Simulation summary

Q: What does SevenNet-l3i5 (machine-learned potential) give for tetragonal V2SiSb3 (P-4m2, No. 115)?
A: The bulk modulus is 119 GPa.

Task: estimate the DFT (PBEsol) result for K3TaSeTe3 (R3m).
Answer: direction-averaged hole mass mh (harmonic mean) 0.644 m_e, elastic stiffness constant C11 19.10 GPa, elastic stiffness constant C12 11.03 GPa, elastic stiffness constant C13 9.66 GPa and elastic stiffness constant C33 26.75 GPa